{"compound": "trigonal SiSe₂", "space_group": "P-3m1, #164", "method": "PET-OMat-S+D3(BJ) (machine-learned potential)", "Voigt–Reuss–Hill shear modulus [GPa]": 27.61, "E_VRH [GPa]": 70.40, "second-order elastic constant C11 [GPa]": 141.6, "second-order elastic constant C12 [GPa]": 38.02, "second-order elastic constant C13 [GPa]": 22.34, "second-order elastic constant C33 [GPa]": 62.38}
{"compound": "orthorhombic C₅H₅NO₃", "space_group": "Pnma, #62", "system": "at a pressure of 1 GPa", "method": "LDA", "theoretical Eg^dir [eV]": 3.765}
{"compound": "tetragonal Ta₂Ni₂AlIn", "space_group": "P-4m2, #115", "method": "LDA", "Voigt–Reuss–Hill shear modulus [GPa]": 90.11, "E_VRH [GPa]": 231.4, "second-order elastic constant C11 [GPa]": 298.5, "second-order elastic constant C12 [GPa]": 127.6, "second-order elastic constant C13 [GPa]": 110.6, "second-order elastic constant C33 [GPa]": 314.2}
{"compound": "trigonal CsMoSO₆", "space_group": "P312, #149", "method": "WC", "remark": "doubtful: it includes the strain energy of another functional's geometry", "ΔEf [eV/atom]": -1.50}
{"compound": "monoclinic IrCo₄", "space_group": "C2/m, #12", "system": "-2.4% strain along [100], no Poisson relaxation", "method": "PBEsol+DMFT", "largest long-lived d-shell local moment in the paramagnetic state [μB]": 0.569, "max. instantaneous d moment [μB]": 1.568, "quasiparticle mass renormalisation": 1.812}
{"compound": "hexagonal YTa₇O₁₉", "space_group": "P-6c2, #188", "system": "(0001) biaxial strain, ε = +0.5%", "method": "r²SCAN", "out-of-plane strain normal to (0001) [%]": -0.267}
{"compound": "cubic Sr₂TiSnO₆", "space_group": "Fm-3m, #225", "method": "PBEsol", "atomic volume [Å^3/atom]": 12.6}
{"compound": "tetragonal Co₂PtNi", "space_group": "P4/mmm, #123", "method": "MACE-MPA-0 (machine-learned potential)", "ΔEf [eV/atom]": -0.06}